r2SCAN gives Ta (space group Im-3m) (in shear on (123) along [11-1], other stresses relaxed) a shortest Ta–Ta bond length at peak stress among bonds present in the unstrained crystal of 2.83 Å and a longest Ta–Ta bond length at peak stress (bonds as defined in the unstrained crystal) of 3.42 Å.